DFT results

Compound; Space group; Method; Remark; Average electron effective mass [mₑ]
triclinic Nb2MoO8; P1; EV93; -; 1.15
monoclinic NaLa2InTe4; P2/m; DFT-PBEsol; doubtful: the gap is so narrow that the bands may be inverted; 0.52